According to PBEsol, a neutral Al-on-Ag antisite (AlAg) in Al2AgTi [I-4m2, tetragonal] (36-atom cell, from the pure elements) has an E_f of -0.9 eV.